| crystal | space group | method | mean atomic volume [A^3/atom] |
|---|---|---|---|
| GeSi3 | C2/m, No. 12 | DFT (PBE) | 21 |
| Ag2LiSb | Fm-3m, No. 225 | PET-MAD-S 1.6 (machine-learned potential) | 19 |